{"compound": "Hg3Zn2Te5", "space_group": "Cm", "system": "Cl substituting for Te (site 4 of 5), 1 in 15", "method": "SevenNet-0 (machine-learned potential)", "substitution energy [eV]": -0.62}
{"compound": "Zr4SnSe5Te5", "space_group": "P3m1", "system": "As substituting for Te (site 5 of 5), 1 in 15", "method": "DFT (LDA)", "remark": "doubtful: it includes the strain energy of another functional's geometry", "substitution energy [eV]": 1.17}
{"compound": "Hf2ZrTaSi2", "space_group": "Fmm2", "system": "W substitutional on Hf, site fraction 1/12", "method": "MS-B86bl", "remark": "doubtful: it includes the strain energy of another functional's geometry", "substitution energy [eV]": 1.19}
{"compound": "Sr2ZnS3", "space_group": "Pnma", "system": "P substitutional on S (site 2 of 3), site fraction 1/24", "method": "SevenNet-l3i5 (machine-learned potential)", "substitution energy [eV]": 2.32}
{"compound": "TiCu3Zn4", "space_group": "P4/mmm", "system": "Pd substitutional on Cu (site 3 of 3), site fraction 1/12", "method": "PET-OMat-S (machine-learned potential)", "substitution energy [eV]": -0.56}
{"compound": "P-Ti3AlC", "system": "Ta substitutional on Ti, site fraction 1/24", "method": "BEEF-vdW", "substitution energy [eV]": 0.66}
{"compound": "AuCu3", "space_group": "P6_3/mmc", "system": "Ag substitutional on Cu, site fraction 1/18", "method": "r2SCAN+SOC", "remark": "doubtful: it includes the strain energy of another functional's geometry", "substitution energy [eV]": 0.38}
{"compound": "Bi3TeS2", "space_group": "P-3m1", "system": "C substitutional on S (6-fold site), site fraction 1/12", "method": "rVV10", "remark": "doubtful", "substitution energy [eV]": 4.88}
{"compound": "Ti2Ni3CuAl2", "space_group": "P3m1", "system": "Ag substituting for Ni (next to 3 Al, 1 Cu, 3 Ni and 4 Ti), 1 in 12", "method": "DFT-PBEsol", "substitution energy [eV]": 1.44}
{"compound": "YRu2Zn2C", "space_group": "P4/mmm", "system": "P substitutional on C, site fraction 1/4", "method": "DFT-PBEsol", "substitution energy [eV]": -0.97}
{"compound": "VCo3", "space_group": "Pm-3m", "system": "Sb substituting for Co, 1 in 24", "method": "BLYP", "remark": "doubtful: it includes the strain energy of another functional's geometry", "substitution energy [eV]": 1.33}
{"compound": "CoSn2", "space_group": "I4/mcm", "system": "Hf substitutional on Co, site fraction 1/8", "method": "DFT-HSE06", "substitution energy [eV]": -0.24}
{"compound": "MgMoN2", "space_group": "P63/mmc", "system": "Er substituting for Mo, 1 in 8", "method": "DFT-PBEsol", "remark": "doubtful", "substitution energy [eV]": 2.70}
{"compound": "Mg2Pt6B", "space_group": "Fm-3m", "system": "Ca substituting for Mg, 1 in 8", "method": "DFT-r2SCAN", "substitution energy [eV]": -0.43}
{"compound": "rock-salt ZrC", "space_group": "Fm-3m", "system": "Ge substituting for C, 1 in 16", "method": "DFT-r2SCAN", "substitution energy [eV]": 2.74}
{"compound": "zinc-blende BeS", "space_group": "F-43m", "system": "Ge substituting for S, 1 in 27", "method": "DFT (LDA)", "remark": "doubtful: it includes the strain energy of another functional's geometry", "substitution energy [eV]": 5.81}